Computed values

Co3Ti3Ge2Si [No. 143], Pb substituting for Ge (next to 6 Co and 3 Ti), site fraction 1/6 by rSCAN (remark: doubtful: it includes the strain energy of another functional's geometry) => ΔE_sub 2.18 eV
Si2N2O [Cmc21], B substituting for Si, 1 in 12 by GGA-PBE => ΔE_sub 2.99 eV
Bi2MnSe4 [No. 2], Sn substituting for Bi (7-fold site), site fraction 1/8 by r²SCAN (remark: not the ground state) => ΔE_sub 0.23 eV
Nb3Ta2HfN6 [No. 6], Zr substituting for Nb (site 1 of 3), site fraction 1/6 by optB88-vdW (remark: doubtful: it includes the strain energy of another functional's geometry) => ΔE_sub -1.23 eV
tetragonal gamma-AlLiO2, Ga substituting for Al, site fraction 1/8 by WC (remark: doubtful: it includes the strain energy of another functional's geometry) => ΔE_sub 2.86 eV
Al3BSb2As2 [No. 25], Si substituting for B, site fraction 1/4 by PET-OMat-S+D3(BJ) (machine-learned potential) => ΔE_sub -1.00 eV
ordered WS1.5Se0.5 [No. 156], As substituting for Se, site fraction 1/4 by rev-vdW-DF2 => ΔE_sub 1.57 eV
Sc3GaO6 [No. 148], Cd substituting for Sc (site 1 of 2), site fraction 1/12 by GGA-PBE => ΔE_sub 8.06 eV